First-principles data

Within PBE+D3(BJ), InVN2Cl2 [Cm] (remark: doubtful) is found to have an electron effective mass of 8.24 m_e.